A neutral silver antisite on the zirconium site (site 2 of 5) in Zr12AgAl3 [P4/mmm, no. 123] (32-atom host supercell) was studied in GGA-PBEsol, where its DOS within ~0.4 eV of EF equals 0.912 states/eV per atom.